{"formula": "free-standing Hf0.5Zr0.5O2 slab (parent phase: monoclinic P21/c, orientation: (110), cation layers: 8)", "case": "Hf/Zr alternating plane by plane, after adsorption of 1 HF per side per 38 Å² cell", "xc": "r2SCAN on r2SCAN+rVV10 geometries", "remark": "not checked against measurements; sensitive to the arrangement of H", "magnitude of the difference between its faces' vacuum levels [eV]": 0.08}
{"formula": "substrate-free cubic CeO2 film (Fm-3m fluorite phase, (100) orientation, 6 cation layers)", "case": "HF adsorbed on both faces, 3 per 29 Å² on each", "xc": "LDA on r2SCAN+rVV10 geometries", "remark": "not checked against measurements; some molecules are loosely bound and turn easily; sensitive to the arrangement of H", "magnitude of the difference between its faces' vacuum levels [eV]": 0.00}
{"formula": "unsupported monoclinic θ-Al2O3(010) film (C2/m, 10 cation layers)", "case": "3 adsorbed HF per face per 64 Å² surface unit cell, indices based on a 11.8 × 2.9 × 5.6 Å unit cell", "xc": "PBEsol on r2SCAN+rVV10 geometries", "remark": "not checked against measurements; sensitive to the arrangement of H", "magnitude of the difference between its faces' vacuum levels [eV]": 0.00}